Simulation summary

Calculations on beta-TeO2 (Pbca) with r²SCAN + SOC yield a valence spin splitting of 0.00 meV, a valence spin splitting coefficient α of 0.00 eV Å, a conduction spin splitting of 0.00 meV and a conduction spin splitting coefficient α of 0.00 eV Å.
Calculations on Na2Co3O6 (C2/m) with r²SCAN+U yield an electron density of states mass of 25 m_e, an effective density of conduction states at 300 K of 3.1e+21 per cm³, a distance to the next conduction band of its spin of 0.18 eV, a hole mass of 9.5 m_e, a hole density of states mass of 18 m_e and an effective density of valence states at 300 K of 2e+21 per cm³.